Calculated properties

| formula | case | method | remark | result |
|---|---|---|---|---|
| hydrogenated amorphous silicon carbonitride (SiCN:H) with 39% H (modelled as Si36N22C28H54) | one CO molecule, at one cell's lowest site, centred 2.79 Å from the nearest atom of the undisturbed glass, closest contact C to H 2.69 Å | PBE0-D3(BJ) on r²SCAN+rVV10 geometries | not checked against measurements; the glass is a bond-switching model; for the intact gas, which may also react with the glass | solution energy (relative to the free gas, negative if bound) -0.30 eV |
| polar orthorhombic (Pca21) HfO2 with Y on 6.25% of the cation sites, Sc on 6.25% of the cation sites and compensating vacancies on 3.12% of the O sites | stress-free, one quasi-random Hf28Y2Sc2O62 cell, lowest unconstrained path found for polarization reversal in 32 formula units | DFT (LDA) | not checked against measurements | polarization reversal barrier 25.8 meV per formula unit |